| Formula | Symmetry | Theory | Calculated minimum direct gap minus fundamental gap from G0W0, excluding exciton binding [eV] |
|---|---|---|---|
| InAsO4 | P2/c | G0W0@r2SCAN | 0.10 |
| ZnAl2O4 spinel | Fd-3m | G0W0@r2SCAN | 0.02 |
| potassium trichloride | Pa$\bar{3}$ | G0W0@r2SCAN | 0.02 |
| CaWO4 | I41/a | G0W0@r2SCAN | 0.00 |
| BiO$_{2}$Tl | P2/c | G0W0@r2SCAN | 0.16 |
| CaLi$_{2}$O$_{2}$ | P$\bar{3}$m1 | G0W0@r2SCAN | 0.00 |
| CdMgSe$_{4}$Si | I$\bar{4}$ | G0W0@r2SCAN | 0.09 |
| rhombohedral YOF | R-3m | G0W0@r2SCAN | 0.00 |
| fluorite-type barium bromide | - | G0W0@r2SCAN | 0.25 |